Simulation summary

We ran transition-state theory on ωB97M-V//r2SCAN+rVV10 on the reaction Mo(CO)6 → Mo(CO)5* + CO at a full inhibitor layer of HCOOH (bound by HCOOH + OH* → CHO2* + H2O; 4.1 per nm²), less one molecule per cell, on a-SiO₂ (4.1 OH/nm²) (1.45 nm² cell, gas at 10 Pa) (remark: not checked against measurements; one patch of a glass that a learned potential made; the slab has a lower form; with estimated vibrations) and found that its log10 of the net rate per site in s⁻¹, ignoring competing reactions (150 °C) is -10.6, its log10 of the net rate per site in s⁻¹, ignoring competing reactions (250 °C) is -8.5 and its log10 of the net rate per site in s⁻¹, ignoring competing reactions (350 °C) is -7.0.

We ran transition-state theory on r2SCAN+rVV10 on the reaction [C4H10O3Si]H* + MoCl5 → [C4H10O3Si]MoCl4* + HCl at a full inhibitor layer of butyltrihydroxysilane (bound by Si(nBu)(OH)3 → SiC4H11O3* + ½ H2; 5.4 per nm²) on clean tungsten (110) surface (1.48 nm² cell, gas at 10 Pa) (remark: not checked against measurements; each molecule is taken to wait as the bound ion; from a constrained structure, not a true saddle; the adsorbed precursor is ionized, so this holds only at about one per cell; with estimated vibrations) and found that its log10 of the net rate per site in s⁻¹, ignoring competing reactions (250 °C) is -10.6, its log10 of the net rate per site in s⁻¹, ignoring competing reactions (400 °C) is -5.9 and its log10 of the net rate per site in s⁻¹, ignoring competing reactions (550 °C) is -4.8.

We ran transition-state theory on rev-vdW-DF2//r2SCAN+rVV10 on the reaction Ru(tmm)(CO)3 → Ru(tmm)(CO)2* + CO* (Ru(tmm)(CO)3 = tricarbonyl(trimethylenemethane)ruthenium) at a full inhibitor layer of aniline (bound by aniline → C6H6N* + ½ H2; 5.4 per nm²) on clean copper (111) surface (1.48 nm² cell, gas at 10 Pa) (remark: not checked against measurements; a higher saddle may lie on the way; a surface atom is drawn up, over an unknown barrier; an unconfirmed saddle; the product can fall back, so it assumes a further step that takes 1 s; with estimated vibrations) and found that its log10 of the net rate per site in s⁻¹, ignoring competing reactions (150 °C) is -33.5, its log10 of the net rate per site in s⁻¹, ignoring competing reactions (250 °C) is -29.6 and its log10 of the net rate per site in s⁻¹, ignoring competing reactions (350 °C) is -27.0.

When the reaction O-H* + MoCl5 → O-MoCl4* + HCl at a full inhibitor layer of CF3C2H4SH (bound by CF3C2H4SH + OH* → C3H4SF3* + H2O; 2.7 per nm²), less one molecule per cell, on a-Al₂O₃ (7.2 OH/nm²) (1.11 nm² cell, gas at 10 Pa) is calculated with transition-state theory on rev-vdW-DF2//r2SCAN+rVV10 (remark: not checked against measurements; an unconfirmed saddle; one patch of a glass that a learned potential made; the slab has a lower form; with estimated vibrations), the log10 of the net rate per site in s⁻¹, ignoring competing reactions (250 °C) is -1.6, the log10 of the net rate per site in s⁻¹, ignoring competing reactions (400 °C) is -1.2 and the log10 of the net rate per site in s⁻¹, ignoring competing reactions (550 °C) is -1.4.

We ran transition-state theory on ωB97M-V//r2SCAN+rVV10 on the reaction N-H* + SiMe2(tBu)(NMe2) → N-SiMe2(tBu)* + HNMe2 (SiMe2(tBu)(NMe2) = (tert-butyl)(dimethylamino)dimethylsilane) on amorphous Si₃N₄, surface groups: 4.3 NH₂/nm² + 4.3 NH/nm² (1.16 nm² cell, gas at 10 Pa) (remark: r2SCAN+rVV10 missed its lab check on sticking probabilities; its edge-sharing tetrahedra may be unusually reactive; one patch of a glass that a learned potential made; the slab has a lower form) and found that its log10 of the net rate per site in s⁻¹, ignoring competing reactions (150 °C) is -14.2, its log10 of the net rate per site in s⁻¹, ignoring competing reactions (250 °C) is -12.1, its log10 of the net rate per site in s⁻¹, ignoring competing reactions (350 °C) is -10.7 and its log10 of the net rate per site in s⁻¹, ignoring competing reactions (450 °C) is -9.7.

When the reaction Mo(NMe2)4 → C8H23MoN4* + H* (by C-H scission; Mo(NMe2)4 = tetrakis(dimethylamido)molybdenum) on bare Ru(0001) (1.01 nm² cell, gas at 10 Pa) is calculated with transition-state theory on rev-vdW-DF2//r2SCAN+rVV10 (remark: this method missed its lab check on sticking probabilities; crowded by its periodic images), the log10 of the net rate per site in s⁻¹, ignoring competing reactions (150 °C) is 4.2, the log10 of the net rate per site in s⁻¹, ignoring competing reactions (250 °C) is 4.1, the log10 of the net rate per site in s⁻¹, ignoring competing reactions (350 °C) is 4.1 and the log10 of the net rate per site in s⁻¹, ignoring competing reactions (450 °C) is 4.1.

We ran transition-state theory on rev-vdW-DF2//r2SCAN+rVV10 on the reaction [C4H9S]* + SiH2I2 → I* + [C4H9S]SiH2I* at a full inhibitor layer of butanethiol (bound by BuSH → C4H9S* + ½ H2; 5.6 per nm²), less one molecule per cell, on bare TiN(100) (1.78 nm² cell, gas at 10 Pa) (remark: not checked against measurements; other bonds change too; the product can fall back, so it assumes a further step that takes 1 s; the reference layer relaxed to a lower form; with estimated vibrations) and found that its log10 of the net rate per site in s⁻¹, ignoring competing reactions (250 °C) is -17.2, its log10 of the net rate per site in s⁻¹, ignoring competing reactions (400 °C) is -16.2 and its log10 of the net rate per site in s⁻¹, ignoring competing reactions (550 °C) is -15.6.

When the reaction Mo(NtBu)2(NMe2)2 → Mo(NtBu)2(NMe2)* + NMe2* (Mo(NtBu)2(NMe2)2 = bis(tert-butylimido)bis(dimethylamido)molybdenum) at a full inhibitor layer of bis(dimethylamino)dimethylsilane (bound by SiMe2(NMe2)2 → SiC6H17N2* + ½ H2; 2.0 per nm²) on clean molybdenum (110) surface (1.54 nm² cell, gas at 10 Pa) is calculated with transition-state theory on optB88-vdW//r2SCAN+rVV10 (remark: not checked against measurements; a higher saddle may lie on the way; a product has no bond to the surface, and might desorb; an unconfirmed saddle; the inhibitors move aside, over an unknown barrier; with estimated vibrations), the log10 of the net rate per site in s⁻¹, ignoring competing reactions (150 °C) is -36.0, the log10 of the net rate per site in s⁻¹, ignoring competing reactions (250 °C) is -30.6 and the log10 of the net rate per site in s⁻¹, ignoring competing reactions (350 °C) is -26.8.

When the reaction O-H* + HfCl4 → O-HfCl3* + HCl at a full inhibitor layer of 3-hexyne (bound by hexyne + H* → C6H11*; 2.7 per nm²) on amorphous MoO₃ with 4.1 × 10¹⁴ OH/cm² (model of Mo native oxide) (1.46 nm² cell, gas at 10 Pa) is calculated with transition-state theory on optB88-vdW//r2SCAN+rVV10 (remark: not checked against measurements; from a constrained structure, not a true saddle; one patch of a glass that a learned potential made; the products lie above the transition state; with estimated vibrations), the log10 of the net rate per site in s⁻¹, ignoring competing reactions (150 °C) is -1.5, the log10 of the net rate per site in s⁻¹, ignoring competing reactions (250 °C) is -0.7 and the log10 of the net rate per site in s⁻¹, ignoring competing reactions (350 °C) is -0.2.

When the reaction C3H9OSi* + H* → C3H10OSi at a full inhibitor layer of chlorotrimethylsilane (bound by SiMe3Cl + H* → SiC3H9* + HCl; 2.5 per nm²) on a-HfO₂ (6.7 OH/nm²) (1.19 nm² cell) is calculated with transition-state theory on ωB97M-V//r2SCAN+rVV10 (remark: r2SCAN+rVV10 missed its lab check on layers' densities and losses; one patch of a glass that a learned potential made), the log10 of the net rate per site in s⁻¹, ignoring competing reactions (150 °C) is -8.8, the log10 of the net rate per site in s⁻¹, ignoring competing reactions (250 °C) is -3.6, the log10 of the net rate per site in s⁻¹, ignoring competing reactions (350 °C) is -0.2 and the log10 of the net rate per site in s⁻¹, ignoring competing reactions (450 °C) is 2.3.